compound	case	method	largest C2H4-Rh-N angle [degrees]	angle N-Rh-N [°]
gaseous Rh(Me-amd)(C2H4)2⁻	doublet, anion of: (N,N'-dimethylacetamidinato)bis(ethylene)rhodium	ωB97X-D3(BJ)	113	58